DFT results

Crystal & Space group & Case & Theory & Remark & Result \\
\hline
freestanding (100)-oriented nonpolar Pbcn ZrO$_2$ thin film with a thickness of 6 cation layers & - & hkl relative to a 5.0 Å × 5.6 Å × 5.2 Å cell, unpassivated & HSE06 on r2SCAN+rVV10 geometries & not checked against measurements & parent-crystal ΔE vs. bulk monoclinic (P21/c) 112.1 meV per cation \\
W/a-HfO$_2$/W junction with (110)-oriented electrodes & - & O atom (bonded to 2 Hf at 1.88 to 2.03 Å with an angle of 114°; 3.6 Å into the amorphous HfO2 from the electrode's outer plane) in a stack & PBEsol ΔSCF on r2SCAN geometries & atoms' shifts narrowly missed their lab check; one small model of the interface; the stack has a lower, rebuilt form; the oxide's binding energies are probably too high & E$_B$(O 1s) relative to E$_F$, calibrated to one measured peak 530.59 eV \\
amorphous In-Ga-Zn oxide (In:Ga:Zn = 3:2:1) & - & O atom (neighbours Ga at 1.86 Å (which has 4 O), In at 2.12 Å (4 O), In at 2.44 Å (6 O), In at 2.49 Å (6 O); 2.95 Å from the defect) at an O vacancy (charge +1; the missing O was bonded to 3 In and 1 Ga; nearest metals Ga at 1.5 Å, In at 1.9 Å, In at 2.3 Å, In at 2.9 Å and Ga at 3.7 Å) & HSE06 on r2SCAN geometries & a learned potential made the glass; this form is never the stable one in HSE06 & spin-up minus spin-down s-electron count in the atomic PAW sphere 0.005 electrons; p-electron spin moment of the atom within its PAW sphere 0.081 electrons \\
ligand-to-surface H transfer converting Ta(CH$_3$CH(CH$_2$)CH$_3$)Br$_4$* to Ta(CH$_3$C(CH$_2$)CH$_3$)Br$_4$* + H* on Al$_3$Ta(110) (Al-terminated) & - & - & rev-vdW-DF2 & this method missed its lab check; the barrier may be too low, as DFT didn't follow the whole path & reaction barrier measured from the adsorbed reactant 1.43 eV \\
polar Pca2₁ Hf$_{0.5}$Zr$_{0.5}$O$_2$ containing Gd on 6.25% of cation sites together with compensating O-site vacancies on 1.56% of O sites & - & (001) film, -2% biaxial strain, Hf$_{15}$Zr$_{15}$Gd$_2$O$_{63}$ SQS cell, homogeneous polarization switching via Pbcm with O crossing the cation planes & HSE06 on r2SCAN+rVV10 geometries & not checked against measurements & polarisation switching barrier 155.9 meV per formula unit \\
cubic Al$_3$Sc & Pm-3m, no. 221 & - & RPBE on rescaled r2SCAN geometries & not checked against measurements & bulk ballistic conductance per unit area along [1-21] at 300 K 0.556 ×10¹⁵ S/m² \\
aniline adsorbed on Ge(100)-(2×1), with one OH and one H on each dimer, and every OH on the same side of the row & - & coverage 0.78 per nm², intact & r2SCAN+rVV10 & not checked against measurements & adsorption energy (negative if bound) -0.79 eV \\
gaseous Co(CO)(NO)(N2)⁺ & - & doublet, cation of: carbonyl(dinitrogen)(nitrosyl)cobalt & ωB97X-D3(BJ) & - & Hirshfeld partial charge on cobalt 0.38 e; net Hirshfeld charge on coordinated CO 0.21 e; Hirshfeld charge on the nitrosyl ligand 0.21 e; Hirshfeld charge on the dinitrogen ligand 0.21 e; Hirshfeld spin density on Co 1.81; unpaired spin population on the carbon monoxide ligand from Hirshfeld analysis 0.00 \\
aqueous-phase scission of the titanium–oxygen bond in Ti(OH)$_3$-OTi(OH)$_3$ (a molecular model for TiO$_2$) by NH$_3$ & - & 3 additional explicit H₂O, etchant at 1 mol L⁻¹, path starting with binding of the new group at the metal center & r2SCAN-D4/SMD//B3LYP-D4 & this method missed its lab check; includes the metal's uptake of water; the metal may hold too few waters; forms with a further bridge, which can be much lower, were left out & Gibbs free energy of the product complex relative to the separated reactants at 25 °C 28.9 kJ/mol \\
a-In-Ga-O (cation ratio In:Ga = 1:1) & - & O atom (bonded to 4 In; 2.68 Å from the defect) at an O vacancy holding one H (charge +1; as H on metal; the missing O was bonded to 1 In and 2 Ga; nearest metals Ga at 1.8 Å, In at 2.0 Å, Ga at 2.7 Å, Ga at 3.0 Å and In at 3.2 Å) & HSE06 on r2SCAN geometries & such values missed their lab check; a learned potential made the glass & ¹⁷O quadrupolar coupling constant C_Q 2.10 MHz \\
unsupported (111) nanosheet comprising 8 cationic layers of orthorhombic Pca21-Hf$_{0.5}$Zr$_{0.5}$O$_2$ & - & P$_s$ along c, interleaved Hf and Zr atomic layers, double-sided H$_2$O adsorption, 4 per side per 45 Å² cell & one-shot HSE06 on r2SCAN+rVV10 orbitals and geometries & not checked against measurements; some molecules are loosely bound and turn easily; sensitive to the arrangement of H; the k-mesh can miss a band edge & IP of the P+ surface 4.08 eV; ionization energy of the negative polar surface 8.41 eV; E$_{ea}$ (positively polarised face) 0.83 eV; E$_{ea}$ (negatively polarised face) 5.16 eV; computed band gap (counting any surface states) 3.25 eV \\
amorphous Ga-Zn oxide (Ga:Zn = 1:1) & - & O atom (bonded to 2 Ga and 1 Zn; 2.57 Å from the defect) at interstitial H (charge -1; as a hydroxyl; nearest metals Ga at 2.4 Å, Ga at 2.5 Å, Zn at 2.5 Å, Ga at 2.7 Å and Ga at 2.9 Å) & DFT-r2SCAN & such values missed their lab check; a learned potential made the glass; metals trap two of the electrons, and in HSE06 such forms are almost never as stable as charge +1; includes a lasting rearrangement of the glass & ¹⁷O quadrupolar coupling constant C_Q 5.78 MHz; asymmetry η$_Q$ of the quadrupole coupling tensor 0.80 \\
amorphous In-Ga-Zn oxide (In:Ga:Zn = 10:1:1) & - & O atom (bonded to 4 In; 2.63 Å from the defect) at interstitial H (charge -1; as H on metal; nearest metals In at 1.9 Å, In at 2.2 Å, In at 2.6 Å, In at 3.2 Å and In at 3.3 Å) & DFT-r2SCAN & such values missed their lab check; a learned potential made the glass; usually not the lowest form at this charge & ¹⁷O quadrupolar coupling constant C_Q -2.95 MHz; asymmetry η$_Q$ of the quadrupole coupling tensor 0.68 \\
*MoO(NH)Cl$_2$ → *MoO(HCl)NCl on β-Mo$_2$N(001) (Mo/N termination) & - & - & harmonic transition-state theory on r2SCAN+rVV10//rev-vdW-DF2 & the same calculation in rev-vdW-DF2 missed its lab check on barriers & 200 °C forward rate constant, log10(k/s⁻¹) -11.4; 300 °C forward rate constant, log10(k/s⁻¹) -7.0; 400 °C forward rate constant, log10(k/s⁻¹) -4.0 \\
Cl atom elimination from MoHCl$_3$ upon gas-phase electron capture to leave the MoHCl$_2$⁻ anion & - & - & ωB97M-V//ωB97X-D3(BJ) & not checked against measurements & thermodynamic threshold (T = 0 K) 1.36 eV \\
SiH$_2$Cl$_2$* → SiH$_2$Cl* + Cl* on the Si-terminated CoSi$_2$(111) surface & - & - & RPBE//rev-vdW-DF2 & the reactant is unbound in this method, so this means little & reaction barrier measured from the adsorbed reactant 1.01 eV \\